Computed values

[r²SCAN] vacant O site in low-density amorphous InGaZnO4 (mass density 5.53 g/cm³), 168-atom supercell, sample 7 (remark: a learned potential made the glass; not checked against measurements; the RPA puts such levels lower in energy; corrected for the glass's own relaxation): trap depth below EC of the (+2/0) level, with the energetically preferred site taken for each charge = -0.22 eV
[HSE] molecular O2 trapped interstitially in an amorphous In/Ga/Zn oxide, In:Ga:Zn = 5:1:3, void-adjacent site whose q = 0 configuration is triplet O2 with neither O metal-bound (remark: a learned potential made the glass; not checked against measurements, and a related check on crystals missed; one site in one model): charge-state transition level (0/2-) under the CBM = -0.09 eV, charge-state transition level (0/-) under the CBM = 0.11 eV, charge-state transition level (-/2-) under the CBM = -0.29 eV
[HISS] N on O's site in amorphous In-Zn oxide (In:Zn = 1:3), at an O site originally bonded to Zn at 1.96 Å, Zn at 1.96 Å, Zn at 1.99 Å, In at 2.18 Å (remark: a learned potential made the glass; not checked against measurements, and a related check on crystals missed; one site in one model; may include the glass's own relaxation): charge-state transition level (+/-) under the CBM = 1.06 eV, charge-state transition level (+/-) referenced to the VBM = 1.75 eV
[HISS] a-In-Ga-O (In:Ga = 2:1) containing an H_i defect, averaged across sites (remark: a learned potential made the glass; not checked against measurements): Ec − E(+1/-1) (q = -1: hydride only) = -0.76 eV
[HSE] N on O's site in amorphous In-Zn oxide (In:Zn = 1:5), at an O site originally bonded to Zn at 1.94 Å, Zn at 1.94 Å, Zn at 2.03 Å, Zn at 2.14 Å (remark: a learned potential made the glass; not checked against measurements, and a related check on crystals missed; a single hole may be bound too weakly; one site in one model): charge-state transition level (+/0) under the CBM = 0.66 eV, charge-state transition level (0/-) under the CBM = 0.60 eV, charge-state transition level (+/0) referenced to the VBM = 1.31 eV, charge-state transition level (0/-) referenced to the VBM = 1.38 eV
[HSE] holes self-trapped as a peroxide in the +2 charge state in amorphous indium zinc oxide (In:Zn atomic ratio 2:1), on atoms within a few Å of an O site at the top of the valence band, originally bonded to Zn at 1.91 Å, Zn at 2.13 Å, In at 2.14 Å, In at 2.18 Å (remark: a learned potential made the glass; not checked against measurements, and a related check on crystals missed; a single hole may be bound too weakly; one site in one model; includes a lasting rearrangement of the glass): charge-state transition level (2+/+) under the CBM = 0.52 eV, charge-state transition level (2+/+) referenced to the VBM = 1.37 eV
[DD-PBE0] O_i in a-In-Ga-Zn-O (In:Ga:Zn = 5:1:6), at a site where it rests at charge 0 as a peroxide ion, with O bonded to Zn at 2.00 Å, In at 2.18 Å, and O bonded to Zn at 2.05 Å, In at 2.20 Å, In at 2.34 Å (remark: a learned potential made the glass; not checked against measurements, and a related check on crystals missed; a single hole may be bound too weakly; one site in one model; includes a lasting rearrangement of the glass): charge-state transition level (0/-) under the CBM = 0.88 eV, charge-state transition level (-/2-) under the CBM = 1.58 eV, charge-state transition level (0/-) referenced to the VBM = 2.09 eV, charge-state transition level (-/2-) referenced to the VBM = 1.38 eV
[r²SCAN] N dopant at the O site of amorphous In-Zn-O with cation ratio In:Zn = 1:2, O site with d(O–Zn) = 1.88 Å and d(O–In) = 2.03, 2.05 Å in the defect-free cell (remark: a learned potential made the glass; not checked against measurements, and a related check on crystals missed; a single hole may be bound too weakly; one site in one model): charge-state transition level (+/0) under the CBM = 0.75 eV, charge-state transition level (0/-) under the CBM = 0.45 eV, charge-state transition level (+/0) referenced to the VBM = 0.17 eV, charge-state transition level (0/-) referenced to the VBM = 0.46 eV
[r²SCAN] N dopant at the O site of amorphous Ga-Zn-O with cation ratio Ga:Zn = 2:1, at an O site with original bond lengths of 1.81 and 1.88 Å (Ga–O) and 1.99 Å (Zn–O) (remark: a learned potential made the glass; not checked against measurements, and a related check on crystals missed; a single hole may be bound too weakly; one site in one model): charge-state transition level (+/0) under the CBM = 1.47 eV, charge-state transition level (0/-) under the CBM = 0.61 eV, charge-state transition level (+/0) referenced to the VBM = 0.62 eV, charge-state transition level (0/-) referenced to the VBM = 1.48 eV
[DD-PBE0] oxygen vacancy in amorphous In–Ga–O (In:Ga = 1:1), 180-atom supercell, sample 8 (remark: a learned potential made the glass; not checked against measurements; corrected for the glass's own relaxation): trap depth below EC of the (+2/0) level, with the energetically preferred site taken for each charge = 0.08 eV
[HISS] an O vacancy in amorphous In-Ga-Zn oxide (In:Ga:Zn = 10:1:1), mean over samples (remark: a learned potential made the glass; not checked against measurements; some of its traps are shallow in r2SCAN, and may ionise in a larger cell): trap depth below EC of the (+2/0) level, with the energetically preferred site taken for each charge = -0.29 eV
[HSE06 (relaxed in HSE06)] fluorine-on-oxygen substitutional defect in amorphous indium-gallium-zinc oxide (In:Ga:Zn molar ratio of 4:2:3), 3-fold O site, pre-defect bonds to In of 2.05/2.10/2.11 Å (remark: a learned potential made the glass; not checked against measurements; one site in one model): charge-state transition level (+/-) under the CBM = -0.65 eV
[r²SCAN] O_i in a-In-Ga-Zn-O (In:Ga:Zn = 3:1:1), site hosting a peroxo group at defect charge 0, one O having In neighbors at 2.23 and 2.26 Å, its partner In at 2.08 Å and Ga at 2.14 Å (remark: a learned potential made the glass; not checked against measurements, and a related check on crystals missed; a single hole may be bound too weakly; one site in one model): charge-state transition level (0/-) under the CBM = -0.23 eV, charge-state transition level (-/2-) under the CBM = 0.38 eV, charge-state transition level (0/-) referenced to the VBM = 1.53 eV, charge-state transition level (-/2-) referenced to the VBM = 0.93 eV
[DD-PBE0] N_O in a-In2O3, O site, d(O–In) = 2.12, 2.15, 2.17, 2.47 Å in the pristine structure (remark: a learned potential made the glass; not checked against measurements, and a related check on crystals missed; a single hole may be bound too weakly; one site in one model; includes a lasting rearrangement of the glass): charge-state transition level (+/0) under the CBM = 0.12 eV, charge-state transition level (+/0) referenced to the VBM = 2.54 eV
[HSE06 (relaxed in HSE06)] N on O's site in amorphous Ga2O3, at an O site originally bonded to Ga at 1.83 Å, Ga at 1.90 Å, Ga at 1.93 Å (remark: a learned potential made the glass; not checked against measurements, and a related check on crystals missed; the RPA puts such levels lower in energy; one site in one model): charge-state transition level (+/-) under the CBM = 1.58 eV
[HISS] O_i in a-In-Ga-Zn-O (In:Ga:Zn = 1:1:2), site relaxing to an O–O peroxide dimer in the 0 charge state, with neighbors Ga at 1.96 Å and Zn at 2.06 Å on one end, Ga at 1.88 Å and Zn at 1.93 Å on the other (remark: a learned potential made the glass; not checked against measurements, and a related check on crystals missed; a single hole may be bound too weakly; one site in one model): charge-state transition level (0/-) under the CBM = 1.38 eV, charge-state transition level (-/2-) under the CBM = 2.27 eV, charge-state transition level (0/-) referenced to the VBM = 1.97 eV, charge-state transition level (-/2-) referenced to the VBM = 1.07 eV